DFT results

Compound; Symmetry; Functional; Remark; Enthalpy of formation [eV per atom]
TiNbO4; Pmma; DFT-PBEsol; doubtful; -2.75
TiW₅PtAl; Pmm2; rev-vdW-DF2; doubtful: it includes the strain energy of another functional's geometry; -0.12